First-principles data

## diamond cubic silicon, Ca at an interstitial site (Ca_i), charge +1, spin 1/2, about C3v symmetry, nucleus: Si with 4 Si at 2.35 to 2.36 Å, 5.98 Å from the atom with the most spin, mean of 3 alike
HSE06 results
remark: probably depends on the cell's size; the isotropic part lacks core polarization
²⁹Si principal hyperfine coupling constant (smallest in magnitude): -24.2 MHz
²⁹Si A-tensor principal component of second-largest magnitude: -24.4 MHz
largest-magnitude principal value of the ²⁹Si hyperfine tensor: -25.3 MHz